Simulation summary

Crystal, Space group, System, Method, Remark, Result
In2Ga5Sb7, P1, "neutral Li interstitial, 28-atom cell", TM, -, theoretical E_LUMO − E_HOMO 0.000 eV
CaPtSiGe2, #107, "(100)-oriented surface, 17.4 Å thick", WC, doubtful: it includes the strain energy of another functional's geometry, surface energy γ 0.87 J m-2
LaTl5Te4, #12, "(110)-oriented surface, 8.9 Å thick", LDA, -, IP 4.76 eV
MgLuAlO4, R3m, "(11-20) surface, 5.0 Å film", optB88-vdW, -, theoretical E_gap 3.21 eV
Mg4Mn3CdS4Te4, #8, -, PBEsol+DMFT, -, highest long-lived on-site d-electron moment in the paramagnetic (PM) phase 4.832 μ_B; max. instantaneous d moment 4.850 μ_B
Co2CuAgAl4, #21, -, EAM (force field), doubtful: it relaxed to a cell whose proportions differ from the given one's by over 8%, shear modulus (VRH average) 42.76 GPa; polycrystalline Young's modulus (Hill) 114.4 GPa; highest phonon frequency at q = 0 for the cell used in the calculation 319.6 cm^-1; formation energy referenced to the Cmme phases of CoCuAl2 and CoAgAl2 5.317 meV atom⁻¹; ν (Hill average) 0.338; polycrystalline longitudinal sound velocity 5.610 km/s
BaSi2, #212, "Se replacing Si, 1/32 substitution", PBEsol, -, a-axis length 6.681 angstrom; ⟨d⟩ from the doped site to its 3 NNs 2.666 angstrom; change in average atomic volume 0.997 %
GaAl6P4As3, #160, "neutral Al vacancy (site 3 of 6), 42-atom host supercell", LDA, "doubtful: the moment doesn't fit the electron count, so bands are partly filled on this k-mesh", total spin magnetic moment of the cell 1.126 μ_B; largest on-site spin moment 0.102 μ_B